Ba2TmNbO6 (space group Fm-3m) by r2SCAN (remark: 4f moments left out) -> net magnetization 0.00 μB per atom
RbAgCdTe2 (space group I-4m2) by PBEsol -> net magnetization 0.00 μB per atom
Ac2ThN2H4 (space group I-4m2) by r2SCANh -> net magnetization 0.00 μB per atom
NiTi4N3 (space group P63/mmc) by PBE -> net magnetization 0.00 μB per atom
Ac2Ni2O5 (space group Pmmm) by r2SCAN+U -> net magnetization 0.22 μB per atom
niobium dioxide fluoride (space group P6/mmm) by r2SCAN -> net magnetization 0.00 μB per atom
Na3Mo2Br9 (space group Cm) by r2SCAN+rVV10 -> net magnetization 0.00 μB per atom
Fe5Co7Si8 (space group P-1) by r2SCAN -> net magnetization 0.75 μB per atom
CsMnO2 (space group I41/amd) by r2SCAN+U -> net magnetization 1.00 μB per atom
TmPd4In3 (space group R-3m) by PBE (remark: 4f moments left out) -> net magnetization 0.00 μB per atom
sodium cuprate(III) (space group C2/m) by r2SCANh -> net magnetization 0.00 μB per atom
copper iron disulfide (space group Cm) by r2SCAN -> net magnetization 0.00 μB per atom
VRuAs (space group Pnma) by PBE -> net magnetization 0.00 μB per atom
sodium hexafluorostannate(IV) (space group Fddd) by r2SCAN -> net magnetization 0.00 μB per atom
Cs3SrCa2Bi3 (space group Cmme) by PBE -> net magnetization 0.00 μB per atom
RbCaO3(O2)2 (space group Pm) by r2SCAN (remark: the magnetic order is undecided) -> net magnetization 0.11 μB per atom